First-principles data

Task: estimate the r2SCAN meta-GGA result for an Ag$_{2}$Ca(010) slab (Imma, orthorhombic).
Answer: surface energy 0.84 J/m²

Task: estimate the r2SCAN meta-GGA result for GaAgTeS (Cc, monoclinic).
Answer: lattice thermal conductivity in its best direction at 300 K by the Boltzmann equation in r2SCAN 1.21 W/(m K)

Task: estimate the r2SCAN+rVV10 result for zinc-blende GeSi (F-43m).
Answer: theoretical least direct gap 2.22 eV

Q: What does Ziman's formula (on r2SCAN's electron-phonon coupling, with PBEsol's spin-orbit correction) give for CoZr$_{6}$Sb$_{2}$ (P-62m, hexagonal)?
A: The rise of the phonon-limited resistivity with temperature at 300 K in r2SCAN, with any correction for spin-orbit coupling is 0.355 % per K.